DFT results

According to B3LYP-D4/C-PCM with 12 explicit outer waters, aqueous [Pt(CH2N5)2(H2O)2] (square planar, singlet, ligand bound by 2 ring N; ligand, in any protonation state: 5-aminotetrazolate) has an average Pt–N(ring) bond length of 1.988 angstrom, an average Pt–Ow bond distance of 2.075 angstrom, a number of H-bonds donated by the solute to the outer waters of 4 and a no. of H-bonds accepted from outer H₂O of 6.